a-InGaZnO4, Ga atom (bonded to 5 O; 3.78 Å from the defect) at an O vacancy holding two H (charge +2; as one H on metal and a hydroxyl; the missing O was bonded to 2 In and 1 Ga; nearest metals Ga at 1.8 Å, In at 2.1 Å, In at 3.0 Å, Ga at 3.7 Å and Ga at 3.7 Å) by r2SCAN meta-GGA (remark: not checked against measurements; a learned potential made the glass; without the cell's charged background, about 0.2 eV higher per unit of positive charge; with the core hole its sign may differ) -> initial-state chemical shift of the Ga 1s binding energy from its mean in the defect-free film 0.16 eV, Ga 1s binding energy shift in the initial-state approximation, relative to the same atom without the defect 0.11 eV